{"compound": "Ba3Ti3O6(BO3)2", "space_group": "P-62m", "method": "DFT (r2SCAN)", "remark": "has imaginary modes; without LO-TO splitting", "top optical phonon [cm⁻¹]": 1326}
{"compound": "Sr2Pt3O8", "space_group": "C2/m", "method": "DFT (r2SCAN)", "remark": "without LO-TO splitting", "top optical phonon [cm⁻¹]": 652}
{"compound": "Pb(OH)Cl (lead hydroxychloride)", "space_group": "C2/m, No. 12", "method": "r²SCAN+rVV10", "energy of formation [eV per atom]": -1.33, "observed": "Pb(OH)Cl (laurionite, Pnma): formation enthalpy = -110.1 kcal/mol"}
{"compound": "orthorhombic CaGe2O5", "method": "DFT (r2SCAN)", "Frohlich mass (hole) [m_e]": 7.4, "Frohlich mass (electron) [m_e]": 0.33}
{"compound": "MgBe2Se3", "space_group": "Cc, No. 9", "method": "DFT (r2SCAN)", "Frohlich mass (hole) [m_e]": 0.90, "Frohlich mass (electron) [m_e]": 0.39}
{"compound": "GdOBr", "space_group": "P4/nmm", "method": "r²SCAN+rVV10", "mean phonon frequency (Gd) [cm-1]": 135, "mean phonon frequency (O) [cm-1]": 437, "mean phonon frequency (Br) [cm-1]": 102}
{"compound": "Ag3In(AsO4)2", "space_group": "C2/m, No. 12", "method": "DFT (r2SCAN)", "energy above hull [meV/atom]": 10, "cohesive energy [eV/atom]": 3.93, "density [g/cm³]": 6.31}
{"compound": "Ba2YVO6", "space_group": "Fm-3m, No. 225", "method": "DFT (r2SCAN)", "rms displacement along one axis at 298 K (Ba) [Å]": 0.086, "rms displacement along one axis at 298 K (Y) [Å]": 0.062, "rms displacement along one axis at 298 K (V) [Å]": 0.066, "rms displacement along one axis at 298 K (O) [Å]": 0.093}
{"compound": "Gd3AlCrS7", "space_group": "P1, No. 1", "method": "DFT (r2SCAN)", "vibrational free energy (50 K) [meV/atom]": 38, "vibrational free energy (100 K) [meV/atom]": 35, "vibrational free energy (200 K) [meV/atom]": 18, "vibrational free energy (298 K) [meV/atom]": -9, "vibrational free energy (600 K) [meV/atom]": -132, "vibrational free energy (1000 K) [meV/atom]": -354}
{"compound": "Ba2CuOsO6", "space_group": "I4/mmm, No. 139", "method": "DFT (r2SCAN)", "rms displacement along one axis at 298 K (Ba) [Å]": 0.088, "rms displacement along one axis at 298 K (Cu) [Å]": 0.086, "rms displacement along one axis at 298 K (Os) [Å]": 0.067, "rms displacement along one axis at 298 K (O) [Å]": 0.101}
{"compound": "HgCd2Te2Se", "space_group": "Cmc21, No. 36", "system": "temperature: 300 K", "method": "r²SCAN+rVV10", "lattice thermal conductivity (a) [W/(m K)]": 0.76, "lattice thermal conductivity (b) [W/(m K)]": 0.71, "lattice thermal conductivity (c) [W/(m K)]": 0.84}
{"compound": "HoAgPb", "space_group": "P63mc, No. 186", "method": "r²SCAN + SOC", "remark": "The undoped crystal's own electrons and holes change the coefficient by 10 μV/K or more up to 10²⁰ per cm³ at 300 K, up to 10²¹ at 600 K and up to 10²¹ at 900 K, and the second set's often at heavier doping and lower temperature too. Those values, of which some even have their sign reversed, hang on the overlap, and on giving electrons and holes the same relaxation time. r2SCAN can close a real gap", "undoped conductivity over relaxation time (a, 300 K) [×10¹⁸ per Ω m s]": 84, "undoped conductivity over relaxation time (a, 600 K) [×10¹⁸ per Ω m s]": 83, "undoped conductivity over relaxation time (a, 900 K) [×10¹⁸ per Ω m s]": 84, "undoped conductivity over relaxation time (c, 300 K) [×10¹⁸ per Ω m s]": 32, "undoped conductivity over relaxation time (c, 600 K) [×10¹⁸ per Ω m s]": 33, "undoped conductivity over relaxation time (c, 900 K) [×10¹⁸ per Ω m s]": 36}